{"compound": "tetragonal Ag4BaCa3F4Se2Te2", "space_group": "I4mm, tetragonal", "method": "SevenNet-l3i5 (machine-learned potential)", "cell volume per atom [Å³/atom]": 21.4}
{"compound": "CsAuH3", "space_group": "I4/mmm", "method": "BEEF-vdW", "computed smallest valence-to-conduction band gap at the same k-point [eV]": 3.115}
{"compound": "orthorhombic hafnium germanate", "space_group": "P21212, orthorhombic", "system": "(010) facet, 10.0 Å film", "method": "r2SCAN+rVV10", "E_vac − E_VBM [eV]": 6.78}
{"compound": "tetragonal CuMgP", "space_group": "P4/nmm, tetragonal", "system": "(001) facet, 18.3 Å film", "method": "LDA", "remark": "doubtful: the gap is so narrow that the bands may be crossed or inverted", "computed VBM–CBM gap [eV]": 0.07}